Simulation summary

Within r2SCAN+rVV10, LiTlMoF6 in P312 is found to have a density of states N(E) averaged over approximately E_F ± 0.2 eV of 0.600 states/eV per atom, a spin polarization near the Fermi level of 100 % and a highest spin moment of any atom of 1.297 μB.

zinc-blende cobalt mononitride (at 12 gigapascals) was studied in rSCAN, where its density of states N(E) averaged over approximately E_F ± 0.2 eV equals 0.685 states/eV per atom and its Fermi velocity averaged over the Fermi surface equals 5.163 10⁵ m/s.

AuGeP2 in I-42d was studied in DFT-PBEsol, where its density of states N(E) averaged over approximately E_F ± 0.2 eV equals 0.480 states/eV per atom, its shear modulus (VRH average) equals 16.77 GPa, its Young's modulus (Voigt–Reuss–Hill average) equals 47.37 GPa, its elastic stiffness c11 equals 102.4 GPa, its elastic stiffness c12 equals 94.10 GPa and its elastic stiffness c13 equals 77.36 GPa.

BaSrMg in F-43m (on the lattice of BaSrIn) was studied in HISS, where its density of states N(E) averaged over approximately E_F ± 0.2 eV equals 1.379 states/eV per atom and its Fermi velocity averaged over the Fermi surface equals 2.978 10⁵ m/s.

Within DFT-r2SCAN, Ag2 Hf1 Mg1 in Fm-3m is found to have a density of states N(E) averaged over approximately E_F ± 0.2 eV of 0.456 states/eV per atom, a Fermi velocity averaged over the Fermi surface of 5.828 10⁵ m/s, a shear modulus (VRH average) of 39.12 GPa, a Young's modulus (Voigt–Reuss–Hill average) of 104.6 GPa, an elastic stiffness c11 of 131.9 GPa and an elastic stiffness c12 of 94.84 GPa.

Within LAK, Al1 As1 Ga2 Sb2 in P3m1 is found to have a density of states N(E) averaged over approximately E_F ± 0.2 eV of 0.020 states/eV per atom.

copper (Cu) in Fm-3m was studied in DFT-HSE06, where its density of states N(E) averaged over approximately E_F ± 0.2 eV equals 0.224 states/eV per atom and its Fermi velocity averaged over the Fermi surface equals 14.52 10⁵ m/s.

Within DFT-HSE06, Al1 As2 B4 Sb3 in Imm2 (uniaxially strained by +2.25% along [001]) is found to have a density of states N(E) averaged over approximately E_F ± 0.2 eV of 0.028 states/eV per atom, a strain energy of 4.022 meV/atom and a σ (uniaxial, tension positive) of 3.349 GPa.